DFT results

* tetragonal Co3 Fe5 Ni1 Pd1 in P4mm, (110) facet, 7.6 Å film: vdW-DF E_vac − EF 4.48 eV